Computed values

4H-SiC in P6_3mc, vacancy–B defect pair (Vac_{Si}–B_{Si}), at the energy minimum of the migration path by hybrid DFT (HSE06) (remark: a rival form or path lies close; not checked against measurements) -> relaxation volume (charge 0) -13.8 Å³
amorphous SiO2 film surface with an areal OH density of 4.1/nm², reaction [C5H9O2]* + Ru(tmm)(CO)3 → [C5H9O2]Ru(tmm)(CO)2* + CO (Ru(tmm)(CO)3 = tricarbonyl(trimethylenemethane)ruthenium) at a full inhibitor layer of pivalic acid (bound by tBuCOOH + OH* → C5H9O2* + H2O; 2.8 per nm²), 1.45 nm² surface unit cell, gas-phase pressure of 10 Pa by transition-state theory on rev-vdW-DF2//r2SCAN+rVV10 (remark: not checked against measurements; an unconfirmed saddle; one patch of a glass that a learned potential made; the slab has a lower form; with estimated vibrations) -> log10 of the net rate per site in s⁻¹, ignoring competing reactions (150 °C) -20.7, log10 of the net rate per site in s⁻¹, ignoring competing reactions (250 °C) -17.1, log10 of the net rate per site in s⁻¹, ignoring competing reactions (350 °C) -14.6
gas-phase reaction [In(OMe)3]2 → 2 In(OMe)3 by ωB97M(2)//PBE0-D3(BJ) (remark: not checked against measurements) -> dissociation enthalpy at 298 K 228.4 kJ/mol
gas-phase ion-pair formation e⁻ + CoMe → Co⁺ + CH3⁻ + e⁻ by B2GP-PLYP-D3(BJ)//ωB97X-D3(BJ) (remark: not checked against measurements; the double hybrid and the other functionals disagree; spin-contaminated; an electronic state is unsure) -> thermochemical threshold energy at 0 K 9.21 eV
the gas-phase dissociation Ti(MeCp)Br3 → TiBr3 + MeCp by ωB97M-V//ωB97X-D3(BJ) (remark: not checked against measurements) -> bond dissociation energy at 0 K 3.03 eV
Co(0001) surface with an adatom, added Co atom (originally bonded to 3 Co) carrying 3 CO, 1.31 nm² surface cell by r2SCAN+rVV10 (remark: a state may be metastable) -> Bader charge of the Co atom 0.70 e, total Bader charge of the ligands -2.06 e, outward displacement of the Co atom 0.33 Å, length of the Co atom's shortest bond to the surface 2.38 Å, number of the Co atom's remaining bonds to the surface 1
the gas-phase reaction GaMe2(OtBu) → GaMe2(OH) + Me2C=CH2 by transition-state theory on ωB97M-V//PBE0-D3(BJ) (remark: not checked against measurements) -> log10 of the high-pressure rate constant in s⁻¹ (200 °C) -14.2, log10 of the high-pressure rate constant in s⁻¹ (300 °C) -9.3, log10 of the high-pressure rate constant in s⁻¹ (400 °C) -5.8
amorphous oxide with a metal composition of In:Ga:Zn = 2:1:2, O atom (bonded to 2 Ga and 2 Zn; 3.48 Å from the defect) at interstitial H (charge -1; as a hydroxyl; nearest metals Zn at 2.5 Å, In at 2.6 Å, Ga at 2.6 Å, Zn at 2.6 Å and Zn at 2.7 Å) by HSE06 on r2SCAN geometries (remark: such values missed their lab check; a learned potential made the glass; it may ionize in a larger cell; metals trap two of the electrons, and in HSE06 such forms are almost never as stable as charge +1) -> quadrupole coupling C_Q of ¹⁷O 1.75 MHz
CCN* → CN* + C* on Si-terminated PtSi(011) (b < a < c setting) by r2SCAN+rVV10//rev-vdW-DF2 (remark: not checked against measurements) -> reaction energy (each species adsorbed separately) 1.04 eV
Sc-doped tetragonal (P42/nmc) ZrO2 with Sc on 6.25% of cation sites and compensating vacancies on 1.56% of O sites, coherent with the (111) plane of the polar phase at -2% biaxial strain, in its own most stable orientation, one SQS supercell (Zr30Sc2O63) by HSE06 on r2SCAN+rVV10 geometries (remark: not checked against measurements) -> calculated band gap (counting any defect levels) 5.61 eV
bare (110) face of tungsten, reaction HfCp2Me2 → C12H15Hf* + H* (by C-H scission; HfCp2Me2 = bis(cyclopentadienyl)dimethylhafnium), 1.13 nm² surface unit cell, gas-phase pressure of 10 Pa by transition-state theory on r2SCAN+rVV10 (remark: this method missed its lab check on sticking probabilities; a higher saddle may lie on the way; a lower path may exist; the adsorbed molecule has a nearly broken bond; with estimated vibrations) -> Arrhenius activation energy of the reaction from the adsorbed state (250 °C) 2.66 eV, log10 of the prefactor of the reaction from the adsorbed state in s⁻¹ (250 °C) 13.4, log10 of the rate constant of the reaction from the adsorbed state in s⁻¹ (250 °C) -12.2
two-step ruthenium thermal ALD on a Ru(0001) substrate with a (p-cymene)Ru(TMM)–H2O pulse sequence, doses: 10 Pa for 2 s then 100 Pa for 10 s, with 5 s purges, cymene: p-cymene, tmm: trimethylenemethane by a mean-field microkinetic model on optB88-vdW//rev-vdW-DF2 (worse than guessing on published processes) (remark: this model missed its lab check; the model has no sink for the precursor's carbon, so any that stays limits growth; self-limited growth) -> net Ru growth per cycle (300 °C) 1.2 atoms/nm², net Ru growth per cycle (400 °C) 1.6 atoms/nm²
Ag at the Σ3 (112)[1-10] symmetric tilt grain boundary in fcc Cu, 1.6 solute atoms per nm² by DFT (r2SCAN) (remark: this method missed its lab check) -> segregation energy from its most stable site in bulk Cu (negative if bound) (most stable site) -0.27 eV
neutral H atom interacting with a neutral Ru atom in vacuum, pair energy minus the sum of the isolated-atom energies, lowest state found by scalar-relativistic r2SCAN (remark: not checked against measurements) -> interaction energy (0.25 Å apart) 581.5 eV, interaction energy (0.3 Å apart) 401.6 eV, interaction energy (0.35 Å apart) 285.2 eV, interaction energy (0.4 Å apart) 205.0 eV, interaction energy (0.45 Å apart) 148.4 eV, interaction energy (0.5 Å apart) 108.3 eV
cubic GaAs, substitutional B on the As site (B_{As}), charge 0, atom: Ga with 1 B at 2.09 Å and 3 As at 2.49 to 2.51 Å, 2.1 Å from the defect by HSE06 ΔSCF on r2SCAN geometries (remark: such values missed their lab check, which had only other elements; one k-point can split like atoms by about 0.3 eV) -> core-level Ga 2p binding-energy shift (relative to the perfect crystal) -0.40 eV
bare W(110) versus amorphous SiO2 with 4.1 OH per nm², initial uptake of HfCl4 after the inhibitor butyl(dimethylamino)dimethylsilane (100 Pa; a layer with a one-molecule gap in each cell wherever it stays), precursor at 10 Pa by transition-state theory on optB88-vdW//r2SCAN+rVV10 (no better than guessing on published processes) (remark: r2SCAN+rVV10 missed its lab check on sticking probabilities; first steps on ideal surfaces, not a film's selectivity; one patch of a glass that a learned potential made; the slab has a lower form; this approach missed its lab check on selectivity; uptake on SiO2 may be too high; uptake on W(110) is rough) -> log10 of the uptake rate on W(110) over that on SiO2 (150 °C) 0.0, log10 of the uptake rate on W(110) over that on SiO2 (250 °C) -0.2, log10 of the uptake rate on W(110) over that on SiO2 (350 °C) -0.3
pristine surface of amorphous InGaZnO4, C atom (bonded to H and 2 C, and to Zn of the surface) of intact adsorbed MgCp2, coverage 0.86 × 10¹⁴ cm⁻² by r2SCAN ΔSCF on r2SCAN+rVV10 geometries (remark: not checked against measurements; one small patch, and a learned potential made the glass; partly dissociated, with a bond stretched by over 18%; at best metastable, as a reacted form is lower) -> core-level C 1s binding-energy shift (relative to C bonded to H, 2 C and Mg in gaseous MgCp2) -0.10 eV, initial-state part of the C 1s shift (relative to C bonded to H, 2 C and Mg in gaseous MgCp2) 1.16 eV, final-state (screening) part of the C 1s shift (relative to C bonded to H, 2 C and Mg in gaseous MgCp2) -1.26 eV
gaseous Mo(OH)3⁻, triplet, anion of: trihydroxomolybdenum by ωB97X-D3(BJ) -> Hirshfeld charge on the Mo atom 0.08 e, Hirshfeld charge on each hydroxo ligand -0.36 e, Hirshfeld spin population on the Mo atom 1.88, Hirshfeld spin population on each hydroxo ligand 0.04
unimolecular decomposition of CrO2F2(g) to CrOF2(g) and O(g) by PBE0-D3(BJ)//ωB97X-D3(BJ) (remark: not checked against measurements; the double hybrid and the other functionals disagree) -> bond dissociation energy at 0 K 3.59 eV
gas-phase ion-pair formation e⁻ + V(NEtMe)2 → V(NEtMe)⁻ + NEtMe⁺ (rearranged) + e⁻ by r2SCAN-D4//ωB97X-D3(BJ) (remark: not checked against measurements) -> thermochemical threshold energy at 0 K 8.02 eV
O-site N dopant in amorphous InGaZnO (In/Ga/Zn = 4/1/1), O site originally coordinated by three In atoms at 2.04, 2.09 and 2.12 Å by DD-PBE0 (remark: a learned potential made the glass; not checked against measurements, and a related check on crystals missed; a single hole may be bound too weakly; one site in one model) -> effective correlation energy U 0.52 eV
zinc-blende ZnSe in F-43m, C on Se's site by DFT (r2SCAN) (remark: the spin is unsure) -> unpaired electrons (charge 0) 2, unpaired electrons (charge -1) 1, unpaired electrons (charge -2) 0.0, local moment on the C atom (charge 0, in its PAW sphere) 0.41 μB, local moment on the C atom (charge -1, in its PAW sphere) 0.27 μB
pristine TiN(100), N atom (bonded to 3 F, and to Ti of the surface) of intact adsorbed NF3, coverage 0.86 × 10¹⁴ cm⁻² by RPBE ΔSCF on r2SCAN+rVV10 geometries (remark: not checked against measurements; at best metastable, as a reacted form is lower) -> core-level N 1s binding-energy shift (relative to N bonded to 3 F in gaseous NF3, after adding the adsorbate-free surface's work function) -6.52 eV
gas-phase dissociative electron attachment e⁻ + BaMe2 → BaMe + CH3⁻ by CCSD(T)//ωB97X-D3(BJ) (remark: not checked against measurements) -> thermochemical threshold energy at 0 K 1.95 eV
Ni(CH2CHCH2)(CH2CCH2)(ads) → Ni(CH2CHCH2)(ads) + CH2CCH2(ads) on NiSi2(111) with Si termination by harmonic transition-state theory on RPBE//rev-vdW-DF2 -> log10 of the forward rate constant in s⁻¹ (200 °C) 6.3, log10 of the forward rate constant in s⁻¹ (300 °C) 7.5, log10 of the forward rate constant in s⁻¹ (400 °C) 8.3, log10 of the backward rate constant in s⁻¹ (300 °C, per site at unit coverages) 2.4
Ni_Pt in free-standing monolayer 1T-PtSe2 by r2SCAN+rVV10 (remark: such values missed their lab check) -> transition level above valence band (0/-1) 1.42 eV, transition level below conduction band (0/-1) 0.15 eV, transition level relative to the vacuum level (0/-1) -4.53 eV, transition level above valence band (-1/-2) 2.27 eV, transition level below conduction band (-1/-2) -0.70 eV, transition level relative to the vacuum level (-1/-2) -3.68 eV
polar orthorhombic (Pca21) ZrO2 with S on 6.25% of the anion sites, σ = 0, Zr32O60S4 simulation cell, monodomain, direction 1 = longest axis, direction 3 = +P defined from the fluorite structure by DFT (r2SCAN) (remark: not checked against measurements) -> elastic constant C44 52 GPa, elastic constant C55 82 GPa, elastic constant C66 111 GPa
neutral Mo atom interacting with a neutral Sn atom in vacuum, lowest state found, V(r)/(Z_1Z_2e²/4πε_0r) by scalar-relativistic r2SCAN (remark: not checked against measurements) -> screening function (2.4 Å apart) -9.4e-05
gas-phase reaction MnCp2 + NH3 → MnCp(NH2) + CpH by transition-state theory on PBE0-D3(BJ) (remark: not checked against measurements; the saddle lies below the separated products; a ground state's spin is unsure; the barrier from the reactants' complex may be much higher) -> log10 of the rate per molecule in s⁻¹ under 100 Pa of the co-reactant (200 °C) -4.7, log10 of the rate per molecule in s⁻¹ under 100 Pa of the co-reactant (300 °C) -3.6, log10 of the rate per molecule in s⁻¹ under 100 Pa of the co-reactant (400 °C) -2.7
tetragonal PbTiO3 in P4mm by DFT-LDA (remark: the same calculation in r2SCAN+rVV10 missed its lab check; functionals give different forms of the perovskite cell; the cell is polar, so this may be a frozen ferroelectric's response) -> static dielectric constant (at 0 K) 124.0
otherwise H-covered Si(001)-2×1, gain peak (mostly the Ge-H stretch of GeH bonded to Ge and two Si) in the infrared difference spectrum (after less before, reacting groups only, field normal to the surface, 20 cm-1 line width) of the step Cl* + H* → HCl(g) (with one atom from each of two neighbouring top atoms that aren't dimerised (GeH-Cl and GeH-H); each site atom also has an outer H), 2.4 nm² cell by r2SCAN+rVV10 (remark: not checked against measurements; this method's intensities are noisy on Si and Ge, and weak ones by twofold or more; the product may have lower forms) -> infrared intensity gained (per cell, as that of one line of the same height) 49 km/mol
Nb on W's site beside N on Se's site in free-standing monolayer 2H-WSe2 by hybrid DFT (HSE06) (remark: not checked against measurements) -> binding energy (positive if they attract) (between neutral defects) 0.28 eV